Simulation summary

According to r2SCAN, MgHgZn2Se2S2 (Cm) has a harmonic average of the effective mass of holes over crystal directions of 0.503 mₑ, a shear modulus (VRH average) of 22.03 GPa, a Hill Young's modulus E_H of 58.92 GPa, a ΔH_mix relative to MgHgZn2Se4 (Cm) and MgHgZn2S4 (Cm) of 0.352 meV/atom, a Poisson's ratio (Voigt–Reuss–Hill average) of 0.337 and a v_L (polycrystal) of 4.190 km s⁻¹.
According to AM05, ScAgF4 (P21/c) has a harmonic average of the effective mass of holes over crystal directions of 2.788 mₑ.
According to optB88-vdW, a two-dimensional structure of PtTeSe4 (P-1) (1 layer) (remark: doubtful) has a harmonic average of the effective mass of holes over crystal directions of 1.048 mₑ.
According to LDA, BaSrMgAs2 (Cmc21) has a harmonic average of the effective mass of holes over crystal directions of 0.764 mₑ.
At the vdW-DF3-opt2 level, a two-dimensional structure of Sn2PtSe6 (R-3) (2 layers) shows a harmonic average of the effective mass of holes over crystal directions of 2.004 mₑ.
According to r²SCAN+D3(BJ), a two-dimensional structure of tin disulfide (R-3m) (3 layers) has a harmonic average of the effective mass of holes over crystal directions of 2.063 mₑ.
At the TPSS level, Mg4HfZrTi2O12 (R3) shows a harmonic average of the effective mass of holes over crystal directions of 3.177 mₑ.
According to LAK, Li2Ba2BiSb (Imma) has a harmonic average of the effective mass of holes over crystal directions of 0.187 mₑ.
According to rVV10, Sr2Pb4I11Br (Pm) has a harmonic average of the effective mass of holes over crystal directions of 0.848 mₑ and a ΔH_mix relative to SrPb2Br6 (R-3m) and SrPb2I6 (R-3m) of -7.851 meV/atom.
According to rev-vdW-DF2, Rb2SnBr2Cl4 (I4/mmm) (remark: doubtful) has a harmonic average of the effective mass of holes over crystal directions of 1.230 mₑ.
At the r²SCAN+SOC level, Ca4N2ClI (R-3m) shows a harmonic average of the effective mass of holes over crystal directions of 0.525 mₑ.
At the r²SCAN+SOC level, Ca4PBr5 (C2/m) (remark: doubtful) shows a harmonic average of the effective mass of holes over crystal directions of 0.926 mₑ.